According to AM05, Sr<sub>2</sub>FeWSe<sub>6</sub> (No. 225) has a D(E) averaged from about 0.2 eV below to about 0.2 eV above E<sub>F</sub> of 0.781 states/eV per atom, a spin polarisation in the vicinity of the Fermi level of -13.48 % and a maximum site-projected spin moment of 3.176 Bohr magnetons.
According to r2SCAN meta-GGA, ordered Hf<sub>0.5</sub>Zr<sub>0.5</sub> (No. 187) (+3% biaxial strain parallel to (0001), zero out-of-plane strain) has a D(E) averaged from about 0.2 eV below to about 0.2 eV above E<sub>F</sub> of 0.780 states/eV per atom, a Fermi velocity averaged over the Fermi surface of 3.863 10⁵ m/s, an elastic strain energy of 29.04 meV atom⁻¹ and a mean in-plane stress σ<sub>∥</sub> (positive = tensile) of 6.535 GPa.
At the r2SCAN meta-GGA level, Nb5Se3S (Cm) shows a D(E) averaged from about 0.2 eV below to about 0.2 eV above E<sub>F</sub> of 0.510 states/eV per atom.
At the DFT (PBEsol) level, NbMoB (Cmcm) shows a D(E) averaged from about 0.2 eV below to about 0.2 eV above E<sub>F</sub> of 0.409 states/eV per atom.
At the r2SCAN+rVV10 level, V3Co (Pm-3n) shows a D(E) averaged from about 0.2 eV below to about 0.2 eV above E<sub>F</sub> of 0.637 states/eV per atom.
According to HSE06 hybrid DFT, Pd<sub>2</sub>Co<sub>3</sub>Pt<sub>2</sub>Ni (No. 119) ((100) plane strained biaxially by +0.75%) (remark: doubtful: the cells may differ in a second way, such as a distortion that only some of them made, so their differences needn't come from the stated change) has a D(E) averaged from about 0.2 eV below to about 0.2 eV above E<sub>F</sub> of 0.371 states/eV per atom.
According to rMS-RPBEl, MnTe<sub>2</sub> (manganese ditelluride) (No. 166) ((0001) plane strained biaxially by -2.4%) has a D(E) averaged from about 0.2 eV below to about 0.2 eV above E<sub>F</sub> of 0.490 states/eV per atom, a spin polarisation in the vicinity of the Fermi level of 45.26 % and a maximum site-projected spin moment of 3.282 Bohr magnetons. In experiments on unstrained MnTe2 (cubic, Pa-3), the ordered moment is 5 μB (for Mn, 4.2 K).
At the mBEEF level, Y<sub>2</sub>Sn<sub>3</sub>Si<sub>2</sub> (No. 12) shows a D(E) averaged from about 0.2 eV below to about 0.2 eV above E<sub>F</sub> of 0.429 states/eV per atom.
At the HSE06 hybrid DFT level, LaNiGaSi (No. 63) shows a D(E) averaged from about 0.2 eV below to about 0.2 eV above E<sub>F</sub> of 0.399 states/eV per atom, an arithmetic mean of the Voigt and Reuss shear moduli of 58.88 GPa, a modulus of elasticity (Hill average) of 147.3 GPa, a polycrystalline Poisson's ratio ν (Hill average) of 0.251, a v<sub>L</sub> (polycrystal) of 5.215 km s⁻¹ and a speed of sound (shear waves, polycrystal) of 3.006 km s⁻¹.
At the r2SCAN+rVV10 level, AgSb2PSe2 (I-4m2) (on the lattice of AgIn2PSe2) shows a D(E) averaged from about 0.2 eV below to about 0.2 eV above E<sub>F</sub> of 0.409 states/eV per atom.
At the r2SCAN meta-GGA level, HfZr<sub>3</sub>Mo<sub>2</sub>Si<sub>4</sub> (No. 38) (+2% biaxial strain parallel to (001), zero out-of-plane strain) shows a D(E) averaged from about 0.2 eV below to about 0.2 eV above E<sub>F</sub> of 0.350 states/eV per atom, an elastic strain energy of 16.43 meV atom⁻¹ and a mean in-plane stress σ<sub>∥</sub> (positive = tensile) of 7.372 GPa.
At the rMS-RPBEl level, Cu<sub>2</sub>S<sub>3</sub> (No. 166) shows a D(E) averaged from about 0.2 eV below to about 0.2 eV above E<sub>F</sub> of 0.583 states/eV per atom.
At the DFT (PBEsol) level, Fe<sub>2</sub>Co<sub>3</sub>Mn<sub>4</sub> (No. 12) (remark: doubtful) shows a D(E) averaged from about 0.2 eV below to about 0.2 eV above E<sub>F</sub> of 1.299 states/eV per atom, a spin polarisation in the vicinity of the Fermi level of 9.53 % and a maximum site-projected spin moment of 1.095 Bohr magnetons.
According to HSE06 hybrid DFT, Ag<sub>3</sub>Pd<sub>5</sub> (No. 12) (C2/m chemical order, 46% hetero-pairs) has a D(E) averaged from about 0.2 eV below to about 0.2 eV above E<sub>F</sub> of 0.525 states/eV per atom.
According to DFT (PBEsol), In<sub>3</sub>BN<sub>3</sub>P (No. 8) has a D(E) averaged from about 0.2 eV below to about 0.2 eV above E<sub>F</sub> of 0.127 states/eV per atom.
According to HSE06 hybrid DFT, Sc<sub>2</sub>AuAl (No. 123) has a D(E) averaged from about 0.2 eV below to about 0.2 eV above E<sub>F</sub> of 0.426 states/eV per atom, a Fermi velocity averaged over the Fermi surface of 5.427 10⁵ m/s, a modulus of elasticity (Hill average) of 122.8 GPa, a second-order elastic constant C<sub>11</sub> of 142.2 GPa, a second-order elastic constant C<sub>12</sub> of 58.16 GPa and a second-order elastic constant C<sub>13</sub> of 80.72 GPa.